Mo3 Nb2 W6 in C2/m, monoclinic by PET-OMAD-S (machine-learned potential) (remark: without LO-TO splitting) -> highest Γ-point phonon frequency 243 cm^-1
Li6S2Se in I4/mmm by PET-OMat-S (machine-learned potential) (remark: without LO-TO splitting) -> highest Γ-point phonon frequency 467 cm^-1
Ba3 Sr4 in I4/mmm, tetragonal by PET-MAD-S 1.6 (machine-learned potential) (remark: without LO-TO splitting) -> highest Γ-point phonon frequency 95 cm^-1
Rh1 Sc3 in Pnma, orthorhombic by PBEsol (remark: without LO-TO splitting) -> highest Γ-point phonon frequency 271 cm^-1
ScCoH3 in Cmcm by r2SCAN (remark: without LO-TO splitting) -> highest Γ-point phonon frequency 1802 cm^-1
MgSc5Zn4 in P4/mmm by PET-OMat-S (machine-learned potential) (remark: without LO-TO splitting) -> highest Γ-point phonon frequency 248 cm^-1
La1 Si1 Zn1 in I-4m2, tetragonal by MACE-MPA-0 (machine-learned potential) (remark: without LO-TO splitting) -> highest Γ-point phonon frequency 388 cm^-1
Au1 Bi6 Pd3 Sb2 in R-3, rhombohedral by SevenNet-0 (machine-learned potential) (remark: without LO-TO splitting) -> highest Γ-point phonon frequency 131 cm^-1
Ni4 Pd2 Pt1 in R3m, rhombohedral by EAM (force field) (remark: without LO-TO splitting) -> highest Γ-point phonon frequency 279 cm^-1
Hf2 Si2 Ta1 Zr1 in Fmm2, orthorhombic by MACE-MPA-0 (machine-learned potential) (remark: without LO-TO splitting) -> highest Γ-point phonon frequency 263 cm^-1
Fe1 O1 Pd1 Te1 in P4/nmm, tetragonal by CHGNet 0.3.0 (machine-learned potential) (remark: doubtful: it relaxed to a cell whose proportions differ from the given one's by over 8%; without LO-TO splitting) -> highest Γ-point phonon frequency 460 cm^-1
Co3 Cu3 Ta2 in Cm, monoclinic by EAM (force field) (remark: without LO-TO splitting) -> highest Γ-point phonon frequency 276 cm^-1
Au1 Sb2 Sn1 in Cmmm, orthorhombic by PBEsol (remark: without LO-TO splitting) -> highest Γ-point phonon frequency 141 cm^-1
Ru1 Sn3 Sr1 in I4mm, tetragonal by PET-OMat-S (machine-learned potential) (remark: without LO-TO splitting) -> highest Γ-point phonon frequency 220 cm^-1
B4 C1 O4 in I-4, tetragonal by PBEsol (remark: without LO-TO splitting) -> highest Γ-point phonon frequency 1159 cm^-1
Ir1 Nb4 Ti4 in I4/mmm, tetragonal by SevenNet-l3i5 (machine-learned potential) (remark: without LO-TO splitting) -> highest Γ-point phonon frequency 212 cm^-1